First-principles data

Compound	System	Theory	Remark	C-H bond distance [angstrom]	C-N bond distance [angstrom]	Bonded C–C distance [angstrom]	Height above the topmost non-hydrogen atom of the adsorbate-free surface [angstrom]
amorphous SiO$_{2}$ surface at a coverage of 4.1 OH per nm²	C atom (in C3H9HfNO; bonded to 2 H, N and C) of the adsorbed product of the step (O)2Hf(NEtMe)2* + H2O → (O)2Hf(NEtMe)(OH)* + HNEtMe (earlier: Hf(NEtMe)4 binds at O-H and loses NEtMe as HNEtMe, then the grafted group loses NEtMe as HNEtMe to another O-H), 0.69 nm⁻² coverage	r2SCAN+rVV10	one small patch, and a learned potential made the glass; the surface is metastable, as it has a lower form; the product may have lower forms	1.10	1.46	1.52	-0.3